ordered Sn0.125Si0.875C (C2), Ge_C center (site 1 of 4), 1 in 24 by DFT-PBEsol (remark: doubtful: the cell isn't fully relaxed) -> substitution energy 3.26 eV
In6TeS3Se2 (Cm) by rev-vdW-DF2 -> electron effective mass 0.08 m_e
TaSn4Se10 (P-3m1), V_Se (q = 0) center (site 4 of 5), 45-atom cell, from the pure elements by optB88-vdW (remark: doubtful: it includes the strain energy of another functional's geometry) -> formation energy 0.89 eV
ordered Ga0.25Al0.75P (Pmm2), Hg_Al center (site 1 of 2), 1 in 12 by SCAN -> computed widest gap near the Fermi level 1.798 eV, computed gap between filled and empty levels 0.000 eV